[HSE06@PBE] tetragonal MgO₂Zn (P4/mmm), (110) surface plane, slab thickness = 10.6 Å: E_vac − E_VBM = 5.9 eV
[DFT (PBE)] tetragonal Al₂AsSb (P-4m2): unit-cell parameter a = 4.229 Å, c-axis lattice parameter = 5.990 Å
[MACE-MPA-0 (machine-learned potential)] trigonal Al₃In₂N₆Sc (P3m1), neutral missing Al atom (site 1 of 3), 36 atoms per supercell, pure elements as reference: formation energy E_f = 8.6 eV
[PBE+D3] CdInAlO4 (R3m), (11-20) surface, 6.6 Å film: E_vac − E_VBM = 6.0 eV
[MS2] FLi, (001)-oriented film, roughly 10 Å in thickness, outermost Li sites occupied by Na: E_vac − E_VBM = 6.5 eV
[PBE+rVV10L] monoclinic GeNi₂Si (P2₁/m), (010) surface plane, slab thickness = 6.9 Å: work function = 4.7 eV
[revPBE] rhombohedral HfLa₄O₁₄Zr₃ (R-3m) (remark: doubtful: it includes the strain energy of another functional's geometry): formation energy referenced to the Fd-3m phases of La₂Zr₂O₇ and La₂Hf₂O₇ = 0.149 meV per atom
[DFT (PBEsol)] Ti3Co2NiSi3 (Amm2), (110) surface, 6.9 Å film: γ_surf = 2.9 J/m^2
[DFT (PBEsol)] trigonal AlLiS₂ (P3m1), Al-site Sn, 1/9 substitution (remark: doubtful): net μ_spin per cell = 0.500 μ_B, max. atomic spin moment ms = 0.089 μ_B
[DFT (PBE)] wurtzite CdS (P63mc), (11-20) surface, 6.2 Å film (remark: doubtful: it includes the strain energy of another functional's geometry): γ_surf = 0.4 J/m^2
[DFT (PBEsol)] rhombohedral AuPd (R-3m), neutral missing Pd atom, 32-atom supercell under +0.75% (0001) biaxial strain ({111} of the parent cubic lattice): average outward relaxation of the first-neighbor shell around the defect = -0.027 Å, maximum change in position of a host atom = 0.050 Å
[rev-vdW-DF2] trigonal GeSe₆Sn₂ (P-31m), atomically thin sheet, thickness of 2 layers: cleaving energy = 0.3 J/m^2
[PBE+D3] MgO₃Si ilmenite, (11-20) surface plane, slab thickness = 7.1 Å: E_vac − E_CBM = 3.1 eV
[DFT (PBE)] MoTe₂, neutral Mo antisite on the Te site (site 1 of 2) in a sheet, 36-atom supercell, Te-rich conditions: formation energy E_f = 4.3 eV
[DFT (PBE)] tetragonal In₂SeTe (P4/mmm), (110) surface plane, slab thickness = 9.2 Å: γ_surf = 0.2 J/m^2
[DFT (PBE)] Ni6GeSi5 (Pm): mean atomic volume = 12 Å3/atom
[DFT (PBE)] beta-Ga₂O₃, (100) surface plane, slab thickness = 6.0 Å: E_vac − E_VBM = 7.0 eV
[MACE-MPA-0 (machine-learned potential)] tetragonal CoFe₂Ni (P4/mmm), (110) surface plane, slab thickness = 3.4 Å: γ_surf = 2.1 J/m^2
[DFT-LDA] orthorhombic TaW (Cmmm), (100) surface plane, slab thickness = 9.6 Å: work function = 4.3 eV
[DFT (PBEsol)] InGaAl2Se6 (R3), neutral In-on-Al antisite (site 2 of 2), 40-atom cell (remark: doubtful): electronic DOS in a window of about ±0.4 eV centered on the Fermi energy = 0.026 states/eV per atom
[HSE06@PBE] beta-GaInO₃, (100) surface plane, slab thickness = 12.7 Å: E_vac − E_CBM = 4.6 eV
[DFT (PBEsol)] monoclinic GeMoSi₅W₂ (Cm), (010) surface plane, slab thickness = 4.6 Å: electronic DOS in a window of about ±0.2 eV centered on the Fermi energy = 0.530 states/eV per atom
[rVV10] 2H-Se₂W (P6₃/mmc), Se-site Br, 1/16 substitution: unit-cell parameter a = 3.348 Å, c-axis lattice parameter = 13.20 Å, ⟨d⟩ from the doped site to its 3 NNs = 2.690 Å, volumetric strain based on volume per atom = -0.102 %
[DFT (PBEsol)] YAl3N4 (C2/m), (100) surface, 14.8 Å film: calculated minimum direct band gap = 1.183 eV
[DFT (PBE)] Ce2Ni5Cu5 (Amm2): magnetization M = 0.0 μB/atom
[DFT-LDA] 1T-HfS₂, atomically thin sheet, thickness of 3 layers: calculated minimum direct band gap = 1.732 eV
[r2SCAN meta-GGA] rhombohedral BiSb₃V₆ (R3m): ρ = 8.106 g/cm³, average nearest-neighbor distance ⟨dNN⟩ = 2.669 Å, unit-cell parameter a = 5.550 Å, c-axis lattice parameter = 20.27 Å, mean separation ⟨d⟩ between antimony and its 6 closest neighbors = 2.769 Å, mean separation ⟨d⟩ between bismuth and its 6 closest neighbors = 2.782 Å
[DFT (PBE)] CuPt-ordered AsIn₂Sb, (11-20) surface plane, slab thickness = 9.1 Å: average nearest-neighbor distance ⟨dNN⟩ = 2.715 Å, separation of the film's two opposite outermost atomic planes = 7.761 Å, shortest interatomic distance = 2.659 Å
[B3LYP] CsKPdBr4 (Pmmm), neutral Br vacancy, 28-atom cell: calculated HOMO-LUMO gap = 1.969 eV, net μ_spin per cell = 1 μ_B, max. atomic spin moment ms = 0.675 μ_B
[DFT-LDA] rhombohedral AlC₂Ti (R-3m), (10-10) surface plane, slab thickness = 3.6 Å: electronic DOS in a window of about ±0.2 eV centered on the Fermi energy = 0.415 states/eV per atom
[DFT (PBE)] PtNiCu6 (P4/mmm), Zn substituting for Ni, 1 in 4: ΔE_sub = -0.6 eV
[non-SCC DFTB (tight binding)] C2Si (P3m1), (11-20) surface, 7.3 Å film: γ_surf = 2.1 J/m^2